Computed values

Task: estimate the PBEsol ΔSCF on r2SCAN+rVV10 geometries result for a surface Al atom (bonded to 4 O, and to Cl of the adsorbate; 1.0 Å below the adsorbate-free surface's top heavy atom) beside reacted SiCl4 (split into Cl2Si (on O) and 2 × Cl (on Al)) on bare, unpassivated amorphous Al₂O₃ (coverage = 0.90/nm2) (remark: its lab check passed, but had no case like this; one small patch, and a learned potential made the glass; other products may be lower).
Answer: E_B(Al 2p3/2) − E_B(substrate Al 2p3/2) 0.70 eV